Computed values

Task: estimate the HSE06 result for N on O's site next to interstitial H in anatase TiO2 (I41/amd) (charge +1, spin 1/2, about Cs symmetry, nucleus: O with 3 Ti at 1.94 to 1.96 Å, 2.9 Å from the atom with the most spin, mean of 2 alike) (remark: this charge is never the stable one).
Answer: isotropic hyperfine interaction with the oxygen-17 nucleus -5.63 MHz, oxygen-17 anisotropic hyperfine constant b, defined by A∥ = a + 2b -4.72 MHz, ¹⁷O quadrupolar coupling constant CQ -1.34 MHz, EFG asymmetry parameter η 0.77, net spin within the atom's Voronoi cell 0.027 electrons and site-projected net spin of s character (PAW sphere) 0.001 electrons

Q: What does scalar-relativistic ωB97M-V give for the bromine–niobium neutral-atom pair in isolation (lowest-energy state found, zero impact parameter, as a function of c.m. collision energy) (remark: not checked against measurements)?
A: The r_min(E = 1 eV) is 1.856 angstrom, the r_min(E = 3 eV) is 1.784 angstrom, the r_min(E = 10 eV) is 1.630 angstrom, the r_min(E = 30 eV) is 1.419 angstrom, the r_min(E = 100 eV) is 1.144 angstrom and the r_min(E = 300 eV) is 0.882 angstrom.

Task: estimate the r2SCAN result for an In atom (neighbours O at 2.08, 2.09, 2.18, 2.27, 2.27 and 2.27 Å; H at 2.35 Å; nearest metal In at 3.16 Å; 2.35 Å from the defect) at interstitial H (charge 0; as H on metal; nearest metals In at 2.3 Å, Ga at 2.3 Å, In at 2.4 Å, Ga at 2.4 Å and Ga at 2.9 Å) in amorphous In-Ga-Zn oxide (In:Ga:Zn = 2:2:1) (remark: a learned potential made the glass; this method's Ga and In couplings were 30 to 70% too small in two measured radicals; the isotropic part lacks core polarization; this form is never the stable one in HSE06).
Answer: ¹¹⁵In hyperfine tensor average (Axx + Ayy + Azz)/3 -137 MHz, smallest-magnitude eigenvalue of the In-115 hyperfine matrix -134 MHz, ¹¹⁵In A-tensor principal value (middle by absolute value) -138 MHz and A_max(¹¹⁵In) (hyperfine principal value of largest magnitude) -139 MHz

Q: What does r²SCAN+rVV10//rev-vdW-DF2 give for the Langmuir–Hinshelwood step cyclo[C(C(CH2)2)CCHC(CH3)CHCH](a) + O(a) → cyclo[C(C(CH)(CH2))CCHC(CH3)CHCH](a) + OH(a) over Ru(10-15) (remark: the same calculation in rev-vdW-DF2 missed its lab check)?
A: The E_act vs. separately adsorbed reactants is 1.49 eV.

Q: What does B2GP-PLYP-D3(BJ)//ωB97X-D3(BJ) give for the W(CO)(N2)⁺ + CO + 2e⁻ channel in electron ionization of gas-phase W(CO)2(N2) (remark: not checked against measurements)?
A: The thermodynamic energy threshold E_thr at 0 K is 9.82 eV.

Q: What does r²SCAN+rVV10//rev-vdW-DF2 give for Ti(CH3)Cl* dissociation into Ti(CH3)* and Cl* on the Si-terminated C49-TiSi2(021) surface (a < c < b) (remark: this method puts whole depositions too far uphill)?
A: The ΔE of reaction with adsorbates at infinite separation is 0.25 eV.

Task: estimate the r²SCAN+rVV10 result for the etch step *AlF3 + *O + HF(g) + HF(g) → *AlF3-F + *O-H + HF(g) (HF splitting its H-F bond over AlF3 and O, with a second HF as the proton's relay) on fluorinated α-Al2O3(0001), with 15.3 bridging F per nm² (1.37 nm² surface cell) (remark: not checked against measurements; a surface atom is also pulled from its site).
Answer: overall reaction energy, separated reactants to separated products 0.27 eV, ΔE from separated reactants to adsorbed products, prior to desorption -0.10 eV and ΔE_des of the gaseous product 0.38 eV

Task: estimate the LDA result for (Mg, Ge)-codoped w-AlN with Mg on 4.17% and Ge on 4.17% of cation sites (σ = 0, single SQS configuration, Al44Mg2Ge2N48) (remark: not checked against measurements).
Answer: unit-cell edge length a 3.098 angstrom and c 4.962 angstrom

Q: What does r²SCAN+rVV10 give for atomic H adsorbed on GaAs(100)-(2×2), ending in As-S pairs (coverage of 0.78 × 10¹⁴ cm⁻²) (remark: a bond of the surface opens)?
A: The distortion energy of the surface on adsorption is 1.45 eV, the interaction energy between the distorted adsorbate and distorted surface is -3.42 eV, the nonlocal dispersion contribution to the adsorption energy is -0.01 eV, the change in zero-point energy upon adsorption is 0.21 eV and the ω_max of the adsorbate (harmonic) is 2314 cm-1.

Task: estimate the binary-encounter-Bethe (BEB) theory on Hartree-Fock orbitals with an ωB97M-V threshold result for gaseous Ir(OAc)2 (name: bis(acetato)iridium) (remark: not checked against measurements; Hartree-Fock's electronic state may differ from DFT's).
Answer: electron-impact total ionization cross section (TICS) at 10 eV 0.149 Å², electron-impact total ionization cross section (TICS) at 12 eV 0.559 Å², electron-impact total ionization cross section (TICS) at 15 eV 1.74 Å², electron-impact total ionization cross section (TICS) at 20 eV 5.07 Å², electron-impact total ionization cross section (TICS) at 30 eV 11.0 Å² and electron-impact total ionization cross section (TICS) at 50 eV 16.6 Å²

Task: estimate the ωB97M-V/SMD//B3LYP-D4 with 12 explicit outer waters plus a DLPNO-CCSD(T) correction found without them result for the aqueous equilibrium [TaO(OH)3(H2O)2] + H3P2O7⁻ + H⁺ ⇌ [Ta(H2P2O7)(OH)3(H2O)] + 2 H2O (ligand, in any protonation state: pyrophosphate) (remark: not checked against measurements, and ωB97M-V/SMD's mean absolute error on binding constants is 1.8 log units; a species often fell apart among outer waters).
Answer: log Keq at 25 °C 2.4

Task: estimate the CCSD(T)//PBE0-D3(BJ) result for the gas-phase reaction SnH3(NiPr2) → SnH4 + iPrN=CMe2 (remark: not checked against measurements).
Answer: 298 K reaction enthalpy 53.3 kJ mol⁻¹